## unpassivated clean InN(10$\bar{1}$0) surface, reaction Zn (adatom) + In (top layer) → Zn (top layer) + In (adatom) (an adatom's exchange into the top layer), in-plane supercell area 1.61 nm²
RPBE//r²SCAN+rVV10 results
remark: not checked against measurements
activation barrier: 0.88 eV
reverse barrier: 1.69 eV

## lone iridium adatom at a B step on Ir(111) whose edge has tantalum in every second site
transition-state theory on PBEsol with r²SCAN+rVV10's prefactor results
remark: the same calculation in r2SCAN+rVV10 missed its lab check on barriers; the added element's arrangement is assumed; the prefactor is assumed, and may be tenfold off
rate per path of descending the step by exchange (25 °C): 330000 s⁻¹
rate per path of descending the step by exchange (100 °C): 8e+06 s⁻¹
rate per path of descending the step by exchange (250 °C): 3e+08 s⁻¹
rate per path of descending the step by exchange (400 °C): 2.3e+09 s⁻¹

## the gas-phase protolysis SiH2Cl2 + (CH3)2NNH2 → SiHCl2NHN(CH3)2 + H2
transition-state theory with Eckart tunneling on r²SCAN-D4//ωB97X-D3(BJ) results
remark: the same calculation in ωB97M-V missed its lab check on rates
log10 of the rate constant in cm³ molecule⁻¹ s⁻¹ (100 °C, high-pressure limit): -31.9
log10 of the rate constant in cm³ molecule⁻¹ s⁻¹ (200 °C, high-pressure limit): -28.6
log10 of the rate constant in cm³ molecule⁻¹ s⁻¹ (300 °C, high-pressure limit): -26.3
log10 of the rate constant in cm³ molecule⁻¹ s⁻¹ (400 °C, high-pressure limit): -24.7

## CH$_{3}$C(C)CHC(CH)CH$_{3}$(ads) → CH$_{3}$C(C)CHC(C)CH$_{3}$(ads) + H(ads) on the Ru(0001) surface
r²SCAN+rVV10//rev-vdW-DF2 results
remark: not checked against measurements
reaction energy (each species adsorbed separately): -0.44 eV

## atomic Cl adsorbed on the clean ZrN(100) surface, areal density of adsorbates: 0.73 nm⁻²
RPBE results
remark: the program warned about an electronic state
shortest bond from adsorbate Cl to surface Zr: 2.53 Å

## polar o-ZrO$_{2}$ with 6.25% of the cations replaced by Al and 1.56% of the O sites left vacant as compensation, (111) film, 0% biaxial strain, one Zr$_{30}$Al$_{2}$O$_{63}$ SQS
DFT-LDA results
remark: not checked against measurements
lattice constant a: 5.191 Å
lattice constant b: 5.004 Å
lattice constant c: 5.006 Å

## reaction AlH(N(CH3)2)2* → Al(N(CH3)2)2* + H* on Al/Sc-terminated Al3Sc(111)
harmonic transition-state theory on rev-vdW-DF2 results
remark: this method missed its lab check on barriers
log10 of the forward rate constant in s⁻¹ (200 °C): 10.2
log10 of the forward rate constant in s⁻¹ (300 °C): 10.8
log10 of the forward rate constant in s⁻¹ (400 °C): 11.2
log10 of the backward rate constant in s⁻¹ (300 °C, per site at unit coverages): 9.1
log10 of the reaction probability per collision from the gas (300 °C): 0.0

## amorphous Si$_{3}$N$_{4}$ with 4.3×10¹⁴ cm⁻² NH$_{2}$ and 4.3×10¹⁴ cm⁻² NH, reaction [C5H7O2]* + MoCl5 → Cl* + [C5H7O2]MoCl4 at a full inhibitor layer of acetylacetone (enol) (bound by Hacac + NH2* → C5H7O2* + NH3; 3.4 per nm²), supercell area 1.16 nm², p$_{gas}$ = 10 Pa
transition-state theory on HSE06-D3(BJ)//r²SCAN+rVV10 results
remark: not checked against measurements; a higher saddle may lie on the way; from a constrained structure, not a true saddle; its edge-sharing tetrahedra may be unusually reactive; one patch of a glass that a learned potential made; the slab has a lower form; with estimated vibrations
Arrhenius activation energy of the reaction from the adsorbed state (400 °C): 4.35 eV
log10 of the rate constant of the reaction from the adsorbed state in s⁻¹ (400 °C): -19.4
log10 of the reverse rate constant in s⁻¹ (400 °C): -10.2
log10 of the reaction probability per collision (400 °C): -27.9

## Ga-Zn-O in the amorphous phase (Ga:Zn at. ratio 1:1), O atom (bonded to 2 Ga and 2 Zn at 1.87 to 2.26 Å), non-defective cell, melt-quench realization 2
LAK on r²SCAN geometries results
remark: such values missed their lab check; a learned potential made the glass
quadrupole coupling C_Q of ¹⁷O: -3.92 MHz

## CH$_{3}$CCHCCH$_{3}$ on Al-terminated θ-CuAl$_{2}$(001)
rev-vdW-DF2 results
shortest bond from adsorbate C to surface Al: 2.05 Å
longest C-C bond length within the adsorbate: 1.54 Å

## CoCl$_{2}$⁻ + C$_{2}$H$_{4}$⁺ ion-pair channel of gas-phase CoCl$_{2}$(C$_{2}$H$_{4}$) under electron impact
CCSD(T)//ωB97X-D3(BJ) results
remark: not checked against measurements
thermochemical threshold energy at 0 K: 8.57 eV

## Al in place of one Ru atom 2.1 Å below the Al/Ru-terminated RuAl(110) surface
rev-vdW-DF2 results
height of Al above the clean surface's top atoms: -1.93 Å
displacement of Al from the lattice site: 0.18 Å
distance from Al to the nearest Ru: 2.58 Å
distance from Al to the nearest Al: 2.69 Å
Bader charge of Al: 1.22 e
largest displacement of a host atom: 0.36 Å

## lithium monoboride (P6$_{3}$/mmc)
r²SCAN + spin-orbit coupling results
remark: not checked against measurements; the lattice has imaginary phonons at 295 K in one or more functionals
product ρλ of resistivity and mean free path (constant mean free path, along a): 61.9 ×10⁻¹⁶ Ω m²
product ρλ of resistivity and mean free path (constant mean free path, along c): 7.23 ×10⁻¹⁶ Ω m²
product ρλ of resistivity and mean free path (constant mean free path, averaged over directions): 17.6 ×10⁻¹⁶ Ω m²

## MeSO3H adsorbed on TiN(111), with a full layer of NH in the places of the next N, coverage 1.08 per nm², reacted: split into CH3SO3 (unbound) and H (on N), 1 O-H bond opened
rev-vdW-DF2 results
remark: not checked against measurements; an idealized termination; other products may be lower
reactive adsorption energy from the gas (negative if exothermic): -1.18 eV

## 4H-carborundum, B$_{i}$, in the energetically most favorable arrangement on its migration route
HSE06 hybrid DFT results
remark: not checked against measurements
lowest principal value of the elastic dipole (positive if it expands the crystal) (charge +1, Fermi level at the valence band top): 0.5 eV
middle principal value of the elastic dipole (positive if it expands the crystal) (charge +1, Fermi level at the valence band top): 0.5 eV
highest principal value of the elastic dipole (positive if it expands the crystal) (charge +1, Fermi level at the valence band top): 9.4 eV

## one H trapped in an O vacancy in amorphous InGaZnO$_{4}$, In–H–In bridge in charge state -1, bonds of 1.82 and 2.16 Å, min. H···O separation 2.61 Å
r2SCAN meta-GGA results
remark: a learned potential made the glass; this method's wavenumbers just missed their lab check
highest harmonic wavenumber of H: 1435 cm-1
Bader charge of H: -0.43 e

## dissociation of adsorbed CH$_{3}$CH(CH)CH$_{3}$ into adsorbed CH$_{3}$CH(C)CH$_{3}$ and H on the Al/Ni-terminated NiAl(110) surface
harmonic transition-state theory on r²SCAN+rVV10//rev-vdW-DF2 results
remark: the same calculation in rev-vdW-DF2 missed its lab check on barriers
log10 of the forward rate constant in s⁻¹ (200 °C): 10.9
log10 of the forward rate constant in s⁻¹ (300 °C): 11.4
log10 of the forward rate constant in s⁻¹ (400 °C): 11.7
log10 of the backward rate constant in s⁻¹ (300 °C, per site at unit coverages): 7.0

## rearranged surface-fluorinated m-HfO$_{2}$($\bar{1}$11) slab bearing F, with a further 2 F substituted for each of 4.6 O atoms per nm², 1.31 nm² slab cell
HSE06//r²SCAN+rVV10 results
remark: a rebuilt layer, which a real surface needn't reach
highest occupied level of the slab's upper half (relative to vacuum): -10.74 eV
lowest unoccupied level of the slab's upper half (relative to vacuum): -3.78 eV

## gas-phase EI fragmentation Ni(O)H + e⁻ → [NiO]⁺ + H + 2e⁻
ωB97M-V//ωB97X-D3(BJ) results
remark: not checked against measurements; a ground state's spin is unsure
thermochemical threshold energy at 0 K: 11.25 eV

## substitutional Pt impurity at a lattice site 2.2 Å beneath the (110) surface of Nb
rev-vdW-DF2 results
remark: this method missed its lab check on pure metals
substitution energy (Pt taken from solid Pt, Nb returned to solid Nb): -1.32 eV
segregation energy (from the like site 4.6 Å deep, negative if this site is favored): 0.60 eV

## monoclinic LaPt$_{2}$Ge$_{2}$ (P2$_{1}$/c), r2SCAN-relaxed structure, b < c < a
LAK + Boltzmann transport with a constant mean free path results
remark: the same calculation in r2SCAN missed its lab check; so anisotropic that a polycrystal's value can lie far from the mean
ordinary weak-field Hall coefficient at 295 K (negative if electron-like) (averaged over directions): 0.377 ×10⁻¹⁰ m³/C

## SiH$_{2}$Cl$_{2}$(a) → SiHCl$_{2}$(a) + H(a) on the Si-terminated (112) face of the tetragonal polymorph of WSi$_{2}$
harmonic transition-state theory on RPBE//rev-vdW-DF2 results
remark: the reactant is unbound in this method, so this means little
log10 of the forward rate constant in s⁻¹ (200 °C): 9.3
log10 of the forward rate constant in s⁻¹ (300 °C): 9.7
log10 of the forward rate constant in s⁻¹ (400 °C): 10.0

## rock-salt yttrium monoarsenide
RPBE + Boltzmann transport with electron-phonon scattering results
remark: the same calculation in r2SCAN missed its lab check on Hall coefficients for a constant mean free path; the functionals disagree on the Hall coefficient's sign
ordinary weak-field Hall coefficient at 295 K (negative if electron-like): -3.32 ×10⁻¹⁰ m³/C
phonon-limited Hall mobility at 295 K: 11 cm²/(V s)

## reaction [Ga(C$_{5}$H$_{7}$O$_{2}$)(H$_{2}$O)$_{4}$]²⁺ ⇌ [Ga(C$_{5}$H$_{7}$O$_{2}$)(OH)(H$_{2}$O)$_{3}$]⁺ + H⁺ in aqueous solution, ligand, in any protonation state: acetylacetonate
r²SCAN-D4/SMD//B3LYP-D4 with 12 explicit outer waters results
remark: the same calculation in ωB97M-V/SMD missed its lab check; the method's mean absolute error on like measurements is 2.6 log units
pKa at 25 °C: 3.3